Simulation summary

Crystal; System; Theory; Remark; Rice-Wang change in the work of separation per solute atom (negative if embrittling) (solute left where the cleavage finds it) [eV]; Change in the work of separation per area (solute left where the cleavage finds it) [J/m²]
Re impurity at the bcc Mo Σ7 (321)[-111] symmetric tilt GB; one segregated atom for every 0.93 nm² of boundary; r2SCAN; only its sign was checked against measurements; 0.40; 0.07